According to r2SCAN+U, Mg2Mn3Fe7O16 in Pm has a density of 4.65 g/cm³ and an energy above competing phases of 45 meV/atom.
At the DFT (PBE) level, orthorhombic BaAu2 in Pnma, No. 62 shows a density of 9.73 g/cm³, an energy above competing phases of 145 meV/atom, a cohesive energy of 3.27 eV/atom and a states at Fermi level of 0.25 per eV per atom.
At the r2SCAN+rVV10 level, monoclinic Eu2BS3Br in P21/m, No. 11 shows a density of 5.09 g/cm³, an energy above competing phases of 8 meV/atom and a cohesive energy of 4.87 eV/atom.
According to r2SCAN meta-GGA, trigonal CsKRuO4 in P-3m1, No. 164 has a density of 3.96 g/cm³ and a cohesive energy of 4.20 eV/atom.
At the r2SCAN+rVV10 level, Th3O2Te3Cl2 in P21/m shows a density of 7.96 g/cm³, an energy above competing phases of 57 meV/atom and a cohesive energy of 6.05 eV/atom.
At the r2SCAN meta-GGA level, Na2AgF4 in P21/c shows a density of 3.75 g/cm³ and a cohesive energy of 3.47 eV/atom.
Experiment gives ICl3 (P-1) a density of 3.202 g/cm³ (269 K). At the r2SCAN+D4 level, triclinic ICl3 in P-1, No. 2 shows a density of 3.17 g/cm³ and an energy above competing phases of -76 meV/atom.
According to r2SCAN meta-GGA, monoclinic CuNiGa4S8 in C2, No. 5 has a density of 3.86 g/cm³ and a cohesive energy of 3.78 eV/atom.